Calculations on a Cu_Ta center in Ta₂AlC [P6₃/mmc, No. 194] with optB86b-vdW on r2SCAN geometries (remark: not checked against measurements) yield an E_sol(Cu), μ_Cu = E_bulk(Cu), μ_Ta = E_bulk(Ta) of 2.67 eV.

Calculations on the step in which adsorbed CH₃CHC(O)CHCHCHCH and adsorbed O react to give adsorbed CH₃CHC(O)CHCHCHC and adsorbed OH on Ir(111) with optB88-vdW//rev-vdW-DF2 (remark: the same calculation in rev-vdW-DF2 missed its lab check) yield an E_TS − E_IS, with the reactants adsorbed separately as the initial state of 1.48 eV.

With r2SCAN + spin-orbit coupling, we obtain for LaPd₂In [P6₃/mmc, No. 194] (DFT-r2SCAN optimised crystal structure) an a-axis ρ₀λ figure of merit in the constant-mean-free-path approximation of 12.0 ×10⁻¹⁶ Ω m², a ρλ along the c axis at constant λ of 24.6 ×10⁻¹⁶ Ω m² and a ρλ (constant λ, from direction-averaged σ) of 14.5 ×10⁻¹⁶ Ω m².

Calculations on the initial uptake of bis(2,4-dimethylpentadienyl)ruthenium with no inhibitor on a-Si₃N₄ [4.3 NH₂ + 4.3 NH per nm²] in comparison with a-SiO₂ [4.1 OH per nm²] (at 10 Pa precursor) with transition-state theory on HSE06-D3(BJ)//r2SCAN+rVV10 (no better than guessing on published processes) (remark: r2SCAN+rVV10 missed its lab check on sticking probabilities; first steps on ideal surfaces, not a film's selectivity; one patch of a glass that a learned potential made; the slab has a lower form; this approach missed its lab check on selectivity; uptake on SiO2 is rough) yield a log10 of the Si₃N₄/SiO₂ uptake rate ratio at 250 °C of -0.7 and a log10 of the Si₃N₄/SiO₂ uptake rate ratio at 350 °C of -0.4.